First-principles data

Task: estimate the LDA on r2SCAN+rVV10 geometries result for a free-standing (001) film of 4 cation layers cut from tetragonal (P42/nmc) HfO2 (indexed on a 3.6 × 3.6 × 5.2 Å cell, with 2 × (O replaced by 2 F) on each face per 25 Å² cell) (remark: not checked against measurements; the film left that phase as it relaxed, and what it became depends on the search; the bare film is only metastable).
Answer: ΔE_rxn per O exchanged for 2 F (clean-slab reference, HF consumed, H₂O formed, negative if favored) -2.606 eV